Simulation summary

According to harmonic transition-state theory on RPBE//rev-vdW-DF2, the decomposition of chemisorbed or physisorbed RuF₅ to surface-bound RuF₄ and F on Al/Ru-terminated RuAl(110) (remark: it probably has a faster way to split; further bonds break past the saddle) has a log10 of the forward rate constant in s⁻¹ (200 °C) of 13.0, a log10 of the forward rate constant in s⁻¹ (300 °C) of 13.1, a log10 of the forward rate constant in s⁻¹ (400 °C) of 13.1, a log10 of the backward rate constant in s⁻¹ (300 °C, per site at unit coverages) of 5.1 and a log10 of the reaction probability per collision from the gas (300 °C) of 0.0. According to PBE0-D3(BJ)/SMD//B3LYP-D4, the aqueous cleavage of the Si-O bond of Si(CH2OH)(OH)2-OSiH3 (a cluster model of a low-k film or a silane's monolayer) by F⁻ (3 further explicit waters, etchant at 1 mol/L, associative path) (remark: this method missed its lab check) has a Gibbs energy barrier at 25 °C (largest rise from the reactants or any minimum reached first) of 52.0 kJ/mol and a log10 of the Eyring rate per bond in s⁻¹ (25 °C, 1 mol/L of etchant) of 3.7. According to ωB97X-D3(BJ), the gas-phase protolysis Ir(CH2CHCHCH2)Cp + HI → Ir(CH2CHCHCH2)I + CpH has a Ir-I distance (new bond in the first product) of 2.52 Å, a Ir-I Mayer bond order (new bond in the first product) of 1.02, a Hirshfeld charge on the Ir in the first product of 0.11 e, a H-C distance (new bond in the second product) of 1.11 Å and a H-C Mayer bond order (new bond in the second product) of 0.92. At the r²SCAN level, an excess Ta atom in non-crystalline Ti$_{38}$B$_{25}$N$_{37}$ (largest-void insertion with ionic relaxation, mean of the per-site values) (remark: a learned potential made the glass) shows a Bader charge of Ta (at rest) of 1.56 e, a Bader volume of Ta (at rest) of 13.0 Å³, a magnetic moment of Ta (at rest) of 0 μB and a distance from Ta to its nearest atom (at rest) of 2.06 Å. At the r2SCAN+rVV10 level, the reaction PH3(g) → PH2* + H* (dissociative adsorption; PH2 goes to the Ga atom and H to the As atom) at two bonded surface atoms (bare Ga and bare As) on bare GaAs(110) with an in-plane strain of +1.5% (1.39 nm² supercell) (remark: not checked against measurements) shows an adsorption energy before reaction (negative if bound) of -0.83 eV and a reaction energy (from the separated reactants to the product) of -0.60 eV. At the PBEsol ΔSCF on r2SCAN+rVV10 geometries level, a surface O atom (bonded to H and Si, and to Ga of the adsorbate; level with the adsorbate-free surface's top heavy atom) beside the adsorbed product of the step O-Ga(NMe2)2* + H → O-Ga(NMe2)* + HNMe2 (earlier: Ga(NMe2)3 monomer binds at O-H and loses NMe2 as HNMe2) on (101) surface of α-cristobalite SiO$_{2}$ with a single-silanol density of 4.9 nm⁻² (adsorption density 0.61 nm⁻²) (remark: its lab check passed, but had no case like this; the product may have lower forms) shows a core-level O 1s binding energy (from the vacuum level of the adsorbate-free surface, calibrated to one measured line) of 539.24 eV and a core-level O 1s binding-energy shift (relative to the substrate's own line) of 1.30 eV. At the RPBE//rev-vdW-DF2 level, the reaction N2H4* → 2 NH2* on Rh(111) precovered with 1.3 hfac per nm² (1.57 nm² cell, hfac: hexafluoroacetylacetonate) (remark: the clean surface's cell may differ in width) shows an energy of the transition state less that on the clean surface, both relative to the gas of -0.23 eV. At the r2SCAN on HSE06 geometries level, Hf on Y's site next to a vacancy of O in cubic Y2O3 (Ia-3) (charge 0, spin 1/2, on the Y site with 6 O at a mean 2.28 Å, about C1 symmetry, nucleus: Hf with 5 O at 2.06 to 2.23 Å, part of the defect, 4.1 Å from the atom with the most spin) shows a net spin on the atom (in its Voronoi cell) of 0.059 electrons. According to r2SCAN-D4//ωB97X-D3(BJ), the abstraction reaction AlH(CH$_{3}$)$_{2}$ + F → Al(CH$_{3}$)$_{2}$ + HF in the gas phase has a reaction enthalpy at 298 K of -214.3 kJ/mol. According to r²SCAN, an In atom (with a share of the trapped electrons; neighbours O at 2.07, 2.15 and 2.34 Å; H at 2.00 Å; nearest metal In at 2.92 Å; 1.66 Å from the defect) at an O vacancy with one H 2.1 Å away (charge -1; as H on metal; the missing O was bonded to 3 In and 1 Zn; the metals nearest to the vacant site are In at 1.6 Å, In at 1.8 Å, Zn at 2.4 Å, In at 2.8 Å and In at 3.5 Å) in amorphous In-Ga-Zn-O (In:Ga:Zn = 10:1:1) (remark: such values missed their lab check, which had only other elements; a learned potential made the glass; it may ionize in a larger cell; metals trap two of the electrons, and in HSE06 such forms are almost never as stable as charge +1) has a quadrupole coupling C_Q of ¹¹⁵In of -180 MHz and a field-gradient asymmetry η of 0.56. According to RPBE//rev-vdW-DF2, the reaction HfH(cyclo[CCHCHCHCH])Cl* → Hf(cyclo[CCHCHCHCH])Cl* + H* on Hf/N-terminated HfN(100) (remark: this method puts whole depositions too far uphill) has a reaction energy (each species adsorbed separately) of 0.60 eV. According to ωB97M-V with measured sublimation enthalpies and rev-vdW-DF2's formation energy of the solid, the reaction 5 Ni(CH2CHCH2)Cp(g) + 13 Al(C2H5)3(g) → Ni5Al3(s) + 5 Al(C2H5)2Cp(g) + 5 Al(CH2CHCH2)(C2H5)2(g) + 19 C2H4(g) + 19/2 H2(g) (remark: this method missed its lab check) has a reaction enthalpy at 298 K of 3.34 eV. According to CCSD(T)//ωB97X-D3(BJ), the gas-phase dissociative electron attachment e⁻ + BCl2(Me-amd) → BCl(Me-amd) + Cl⁻ (Me-amd: N,N'-dimethylacetamidinato) (remark: not checked against measurements) has a thermochemical threshold energy at 0 K of 0.93 eV. According to PBEsol ΔSCF on r2SCAN+rVV10 geometries, an F atom (in C5HF6O2; bonded to C; one of 6 alike) of reacted hexafluoroacetylacetone (enol) (split into C5HF6O2 (on Hf) and H (on O)) on hydroxylated m-HfO$_{2}$(001) slab with 7.6 bridge-bonded OH per nm² of surface (adsorption density 0.95 nm⁻²) (remark: its lab check passed, but had no case like this; other products may be lower) has a core-level F 1s binding energy (from the vacuum level of the adsorbate-free surface, calibrated to one measured line) of 693.16 eV. According to LAK on r2SCAN geometries, a Ga atom (bonded to 4 O; to 5 O without the defect; 2.37 Å from the defect) at an O vacancy (charge 0; the missing O was bonded to 1 In and 2 Ga; nearest metals In at 1.6 Å, Ga at 1.7 Å, Ga at 2.4 Å, Ga at 3.2 Å and Ga at 3.7 Å) in amorphous In-Ga mixed oxide with a molar In-to-Ga ratio of 1:2 (remark: such values missed their lab check; a learned potential made the glass) has a quadrupole coupling C_Q of ⁷¹Ga of 30.4 MHz. According to HSE, interstitial As in GaAlSb2 (P-4m2) (an ordered alloy) has a distance from the As atom to its nearest neighbour, Ga (charge +1) of 2.36 Å and a distance from the As atom to its nearest neighbour, Ga (charge -1) of 2.39 Å. According to r²SCAN, a Ga atom (bonded to 4 O; 2.67 Å from the defect) at interstitial H (charge -1; as a hydroxyl; nearest metals Zn at 2.6 Å, Zn at 2.6 Å, Zn at 2.6 Å, Ga at 2.7 Å and Zn at 2.7 Å) in amorphous In-Ga-Zn-O (In:Ga:Zn = 1:3:6) (remark: not checked against measurements; a learned potential made the glass; metals trap two of the electrons, and in HSE06 such forms are almost never as stable as charge +1; includes a lasting rearrangement of the glass; without the cell's charged background, about 0.2 eV higher per unit of positive charge; with the core hole its sign may differ) has an initial-state Ga 1s binding-energy shift (relative to its element's mean in the defect-free film) of 0.18 eV and an initial-state Ga 1s binding-energy shift (relative to the same atom without the defect) of -0.01 eV. At the optB86b-vdW level, a bilayer of GaSe-type GaInSe2 (Se-Ga-In-Se from the bottom) midway between AbbA BccB and AbbA CaaC stacking (sites lettered from the bottom, anions in capitals) (remark: not checked against measurements) shows an electrostatic potential step (vacuum above minus below) of -391.6 mV. At the rev-vdW-DF2 level, the carbon-depositing step COH* → OH* + C* on the (100) face of iridium (remark: this method missed its lab check) shows an activation barrier from the adsorbed reactant of 1.34 eV. According to r2SCAN+rVV10, a surface O atom (bonded to 3 Zr, and to Si of the adsorbate; 1.0 Å below the adsorbate-free surface's top heavy atom) beside intact adsorbed trisilylamine on hydroxylated monoclinic ZrO2(-111), with 4.5 bridging OH per nm² (coverage 0.75 per nm²) has a shortest bond length O-Zr of 2.19 Å, a longest bond length O-Zr of 2.33 Å and a bond length O-Si (to the adsorbate) of 1.82 Å. According to HSE, Rh$_{Ga}$ in beta-gallium(III) oxide (charge +2, spin 1, on the Ga site with 6 O at a mean 2.00 Å, about Cs symmetry, nucleus: Ga with 6 O at 1.91 to 2.10 Å, 3.12 Å from the atom with the most spin, mean of 2 alike) has a quadrupole coupling eQVzz/h of ⁶⁹Ga of 16.2 MHz, a field-gradient asymmetry η of 0.44, a net spin on the atom (in its Voronoi cell) of -0.003 electrons, a net s spin on the atom (in its PAW sphere) of -0.001 electrons and a net p spin on the atom (in its PAW sphere) of -0.002 electrons. According to PBEsol on r2SCAN geometries, vacancy-assisted Li migration in hafnium diboride (#191) (substitutional on the Hf site, paired with V_Hf) (remark: the same calculation in r2SCAN missed its lab check; may not be converged with the cell's size) has an activation energy of diffusion at a fixed vacancy concentration of 5.59 eV. At the ωB97M-V/SMD//B3LYP-D4 level, the first intermediate in the aqueous cleavage of the Si-N bond of Si(NH2)(OH)2-NHSiH3 (a cluster model of silicon nitride) by HO2⁻ (keeping its O-O bond) (3 further explicit waters, etchant at 1 mol/L, associative path; at this point: adduct) shows a Si-N Wiberg bond order (bond to the leaving group) of 0.74, an intrinsic atomic orbital charge on the central Si of 1.76 e and an intrinsic atomic orbital charge on the leaving N of -1.18 e. According to r2SCAN-D4/SMD//B3LYP-D4 with 12 explicit outer waters, the solution-phase equilibrium [Ca(C$_{2}$H$_{5}$O$_{7}$P$_{2}$)(H$_{2}$O)$_{6}$]⁻ ⇌ [Ca(C$_{2}$H$_{4}$O$_{7}$P$_{2}$)(H$_{2}$O)$_{5}$]²⁻ + H$_{2}$O + H⁺ in water (ligand, in any protonation state: 1-hydroxyethane-1,1-diphosphonate) (remark: the same calculation in ωB97M-V/SMD missed its lab check; the method's mean absolute error on like measurements is 2.6 log units) has a pKa at 25 °C of 8.5. At the r²SCAN level, interstitial S in Ta (P42/mnm) (under 1 bar each of H2S and H2, if no compound forms) (remark: not checked against measurements; beyond the dilute limit, so only a formal value) shows a log10 of the solubility in S atoms per host atom (100 °C) of 2.5, a log10 of the solubility in S atoms per host atom (400 °C) of -0.1 and a log10 of the solubility in S atoms per host atom (800 °C) of -1.2. At the rev-vdW-DF2 level, the reaction SiH2I2* → SiHI2* + H* on Si-terminated TaSi2(10-12) precovered with 15.7 F per nm² (1.53 nm² cell) (remark: this method missed its lab check on clean surfaces' barriers; the surface itself rearranges; it may split as it lands; the layer has a lower arrangement that the search missed; the layer rearranges into a lower form than its reference; the search may have missed a lower arrangement of the layer; may include a further rebuilding of the surface) shows an activation barrier from the adsorbed reactant of 1.18 eV. According to ωB97M-V/SMD//B3LYP-D4, the first intermediate in the aqueous cleavage of the Si-N bond of SiCl(OH)2-NHSiH3 (a cluster model of nitride with leftover Cl) by H2F3⁻ (3 further explicit waters, etchant at 1 mol/L, associative path; at this point: adduct) has a Si-N Wiberg bond order (bond to the leaving group) of 0.79, an intrinsic atomic orbital charge on the central Si of 1.80 e, an intrinsic atomic orbital charge on the leaving N of -1.19 e and a Si-F Wiberg bond order (new bond) of 0.49. At the DD-r2SCAN level, Sc$_{La}$ in A-lanthana (total spin moment of 0 μB in the 0 charge state and 1 μB in the -1 charge state) shows a mass-weighted displacement ΔQ between the charge states (0/-1) of 2.76 amu^½ Å and a largest displacement of an atom between the charge states (0/-1) of 0.12 Å. According to HSE, the C-for-Si substitution in the near-interface region of the Al$_{2}$O$_{3}$/4H-SiC(0001) stack (C-coordinated site (CN = 4) in 4H-SiC, d = 0.6 Å from interface 2, (000$\bar{1}$) C face in contact with Al$_{2}$O$_{3}$) (remark: one site in one model; this method missed its lab check) has an isotropic C-13 hyperfine coupling of the atom with the most spin (charge state -1) of 111.8 MHz. At the PBE0-D3(BJ)/SMD//B3LYP-D4 level, the reaction Ge(GeH$_{3}$)$_{2}$(OH)-GeH$_{3}$ + NH$_{2}$O⁻ (Ge-Ge cleavage, aqueous, Ge cluster model) (3 additional explicit water molecules, 1 M etchant, associative pathway, not the lowest path found) (remark: this method missed its lab check; ωB97M-V's barriers for Ge and SiGe are far above those from measured etch rates) shows a Gibbs energy barrier at 25 °C (largest rise from the reactants or any minimum reached first) of 86.8 kJ/mol. At the r2SCAN + T-matrix and Boltzmann transport level, Au$_{Al}$ in wurtzite aluminum nitride (uncharged, 2 unpaired electrons per defect, mean over crystal directions) (remark: this method missed its lab check; leaves out scattering by the defect's spin or reorientation; rough, as its electronic state depends on the k-points) shows a lattice thermal conductivity at 300 K (1e17 defects/cm³) of 337 W/(m K), a lattice thermal conductivity at 300 K (1e18 defects/cm³) of 307 W/(m K), a lattice thermal conductivity at 300 K (1e19 defects/cm³) of 231 W/(m K), a lattice thermal conductivity at 300 K (1e20 defects/cm³) of 93.7 W/(m K) and a lattice thermal conductivity at 300 K (1e21 defects/cm³) of 20.4 W/(m K). At the HSE06+rVV10 on r2SCAN+rVV10 geometries level, isolated Ca atom on defective free-standing ML 1T-PtS$_{2}$ (one V_S, upper S sublayer) (remark: the same calculation in r2SCAN+rVV10 missed its lab check) shows a binding energy (at its deepest site, against the free atom, positive if bound) of 4.53 eV, an energy relative to the free atom (at the transition state for passing through) of -1.50 eV, an energy relative to an adatom on the pristine sheet (at its deepest site) of -1.65 eV and an energy relative to an adatom on the pristine sheet (at the transition state for passing through) of 1.38 eV.